crystal	symmetry	method	result
NiC$_{2}$N$_{2}$SeS	Cm	BEEF-vdW	frequency of the highest optical mode at Γ in the computed cell 2156 cm-1; highest spin moment of any atom 1.315 μB
SiTe2	I-42d	PBEsol	frequency of the highest optical mode at Γ in the computed cell 374.4 cm-1
Ca$_{3}$SeSi$_{3}$	Cmmm	HISS	frequency of the highest optical mode at Γ in the computed cell 680.0 cm-1
LiScTe$_{2}$	P$\bar{3}$m1	r²SCAN	frequency of the highest optical mode at Γ in the computed cell 306.8 cm-1
Lu2ZrN3	P-3m1	SevenNet-l3i5 (machine-learned potential)	frequency of the highest optical mode at Γ in the computed cell 556.8 cm-1
Ga$_{2}$TeSe$_{2}$	Cm	rVV10	frequency of the highest optical mode at Γ in the computed cell 268.0 cm-1
chalcopyrite CuInS$_{2}$	I$\bar{4}$2d	HSE06	frequency of the highest optical mode at Γ in the computed cell 327.4 cm-1
LaAgMoWO$_{8}$	I$\bar{4}$	HSE06	frequency of the highest optical mode at Γ in the computed cell 955.4 cm-1; mixing energy relative to LaAgMo$_{2}$O$_{8}$ and LaAgW$_{2}$O$_{8}$ in the I$\bar{4}$ structure -1.734 meV/atom
CaLa$_{2}$InS	P4/mmm	MACE-MPA-0 (machine-learned potential)	frequency of the highest optical mode at Γ in the computed cell 344.5 cm-1
SnGeO4	P21/c	SOGGA	frequency of the highest optical mode at Γ in the computed cell 706.0 cm-1; mixing energy relative to SnO$_{2}$ and GeO$_{2}$ in the Pa$\bar{3}$ structure -3.103 meV/atom
LaY$_{3}$O$_{6}$	Cm	r²SCAN	frequency of the highest optical mode at Γ in the computed cell 590.5 cm-1; mixing energy relative to Y$_{2}$O$_{3}$ and La$_{2}$O$_{3}$ in the C2/m structure 18.97 meV/atom
Co4Mn3NiB4	Amm2	SevenNet-0 (machine-learned potential)	frequency of the highest optical mode at Γ in the computed cell 542.8 cm-1; mixing energy relative to CoNiB and CoMnB in the Fmmm structure 13.67 meV/atom
SiN	Pnnm	PBEsol	frequency of the highest optical mode at Γ in the computed cell 984.0 cm-1
Mg$_{2}$HgS$_{3}$	Cc	HSE06	frequency of the highest optical mode at Γ in the computed cell 349.5 cm-1
Ba$_{4}$SbCl$_{5}$	Immm	r²SCAN	frequency of the highest optical mode at Γ in the computed cell 179.0 cm-1
LaSe$_{2}$Cl$_{2}$	C2/m	HSE06+D3(BJ)	frequency of the highest optical mode at Γ in the computed cell 350.9 cm-1